r²SCAN on HSE06 geometries run on hexagonal lanthanum oxide, defect pair of an Y atom occupying a La lattice site and a Zr atom occupying a La lattice site, charge 0, spin 1/2, about Cs symmetry, nucleus: Y with 6 O at 2.25 to 2.41 Å, part of the defect, 3.95 Å from the atom with the most spin (remark: this charge is never the stable one) finished: spin density integrated over the atom's Voronoi cell = 0.004 electrons
r²SCAN on HSE06 geometries run on 4H-SiC in P63mc, Ca on Si's site, 4H polytype, charge +1, spin 3/2, on the quasi-cubic site of Si, about Cs symmetry, nucleus: Si with 4 C at 1.83 to 1.89 Å, 3.85 Å from the atom with the most spin, mean of 4 alike (remark: a state with opposed spins is lower; the ground state is unsure) finished: spin density integrated over the atom's Voronoi cell = 0.001 electrons
PBEsol on HSE06 geometries run on hafnon (hafnium silicate), Cu atom occupying a Hf lattice site, charge -2, spin 1/2, about C2v symmetry, nucleus: Hf with 8 O at 2.01 to 2.30 Å, 3.57 Å from the atom with the most spin, mean of 2 alike finished: spin density integrated over the atom's Voronoi cell = 0.000 electrons
DD-PBE0 on HSE06 geometries run on o-hafnium oxide in Pca21, defect pair of a Sc atom occupying a Hf lattice site and a Zr atom occupying a Hf lattice site, charge 0, spin 1/2, about C1 symmetry, nucleus: Hf with 7 O at 2.02 to 2.25 Å, 2.25 Å from the atom with the most spin (remark: the electron may be partly the host's own) finished: spin density integrated over the atom's Voronoi cell = -0.011 electrons
DD-PBE0 on HSE06 geometries run on monoclinic zirconia, defect pair of a La atom occupying a Zr lattice site and a Nb atom occupying a Zr lattice site, charge -1, spin 1/2, about C1 symmetry, nucleus: Zr with 7 O at 2.06 to 2.27 Å, 3.4 Å from the atom with the most spin finished: spin density integrated over the atom's Voronoi cell = 0.008 electrons
PBEsol on HSE06 geometries run on diamond-cubic germanium, defect pair of a substitutional Al dopant and a substitutional S dopant, at the measured lattice, charge 0, spin 1/2, about C3v symmetry, nucleus: Ge with 4 Ge at 2.45 Å, 7.92 Å from the atom with the most spin, mean of 6 alike (remark: the cell is far too small for this state; sensitive to the k-mesh) finished: spin density integrated over the atom's Voronoi cell = 0.009 electrons
DD-PBE0 on HSE06 geometries run on ordered Hf0.5Zr0.5O2 in Pc, defect pair of a F atom occupying an O lattice site and a N atom occupying an O lattice site, polar orthorhombic phase, Hf and Zr in alternate (001) planes, charge +1, spin 1/2, on the O site with 1 Hf and 2 Zr at a mean 2.11 Å and the O site with 2 Hf and 1 Zr at a mean 2.11 Å, about C1 symmetry, nucleus: Zr with 6 O at 2.03 to 2.30 Å and 1 N at 2.22 Å, 2.22 Å from the atom with the most spin (remark: this charge is never the stable one) finished: spin density integrated over the atom's Voronoi cell = -0.006 electrons
r²SCAN on HSE06 geometries run on diamond cubic silicon, defect pair of a substitutional Au dopant and a substitutional Ge dopant, charge +1, spin 1, about Cs symmetry, nucleus: Si with 4 Si at 2.34 to 2.36 Å, 3.88 Å from the atom with the most spin, mean of 2 alike (remark: the ground state is unsure) finished: spin density integrated over the atom's Voronoi cell = 0.037 electrons
r²SCAN on HSE06 geometries run on cubic Y2O3 in Ia-3, Ca on Y's site next to N on O's site, charge -1, spin 1/2, on the Y site with 6 O at a mean 2.28 Å, about C1 symmetry, nucleus: Y with 5 O at 2.25 to 2.37 Å and 1 N at 2.30 Å, 2.3 Å from the atom with the most spin finished: spin density integrated over the atom's Voronoi cell = -0.004 electrons
HSE06 run on wurtzite gallium nitride, defect pair of a Mn atom occupying a Ga lattice site and a N vacancy, charge +1, spin 2, about Cs symmetry, nucleus: Mn with 3 N at 1.92 to 1.93 Å, part of the defect and with the most spin finished: spin density integrated over the atom's Voronoi cell = 3.880 electrons, s contribution to the site's PAW-sphere spin magnetisation = 0.041 electrons, spin-up minus spin-down p occupation in the atom's PAW sphere = 0.042 electrons, integrated d spin density inside the atomic PAW sphere = 3.669 electrons
DD-PBE0 on HSE06 geometries run on zincblende indium phosphide, defect pair of a Cd atom occupying an In lattice site and a Cd atom occupying an In lattice site, charge -1, spin 1/2, about C2v symmetry, nucleus: Cd with 4 P at 2.54 to 2.60 Å, part of the defect, 2.6 Å from the atom with the most spin, mean of 2 alike (remark: probably depends on the cell's size) finished: spin density integrated over the atom's Voronoi cell = 0.026 electrons
PBEsol on HSE06 geometries run on wurtzite AlN in P63mc, Au on Al's site, charge +1, spin 3/2, about C3v symmetry, nucleus: Al with 4 N at 1.87 to 1.89 Å, 3.17 Å from the atom with the most spin, mean of 6 alike finished: spin density integrated over the atom's Voronoi cell = 0.010 electrons
r²SCAN on HSE06 geometries run on cubic carbon in Fd-3m, substitutional Ag dopant, charge -1, spin 1, about C3v symmetry, nucleus: C with 3 C at 1.47 to 1.50 Å and 1 Ag at 1.90 Å, 1.9 Å from the atom with the most spin, mean of 3 alike finished: spin density integrated over the atom's Voronoi cell = 0.353 electrons
r²SCAN on HSE06 geometries run on zinc-blende SiGe in F-43m, Ga on Si's site next to a vacancy of Si, an ordered alloy, charge 0, spin 1/2, about C1 symmetry, nucleus: Ge with 3 Si at 2.40 to 2.41 Å, with the most spin finished: spin density integrated over the atom's Voronoi cell = 0.380 electrons
r²SCAN on HSE06 geometries run on β-gallium oxide, defect pair of a N atom occupying an O lattice site and a Sn atom occupying a Ga lattice site, charge +1, spin 1/2, on the Ga site with 6 O at a mean 2.00 Å and the O site with 3 Ga at a mean 1.87 Å, about Cs symmetry, nucleus: Sn with 5 O at 2.03 to 2.11 Å and 1 N at 2.05 Å, part of the defect, 2.05 Å from the atom with the most spin finished: spin density integrated over the atom's Voronoi cell = -0.004 electrons
DD-PBE0 on HSE06 geometries run on beta-Si3N4 in P63/m, Hf on Si's site next to Si on N's site, charge 0, spin 1/2, on the N site with 3 Si at a mean 1.74 Å, about C1 symmetry, nucleus: Si with 3 N at 1.71 to 1.88 Å and 1 Si at 2.34 Å, 2.34 Å from the atom with the most spin finished: spin density integrated over the atom's Voronoi cell = 0.086 electrons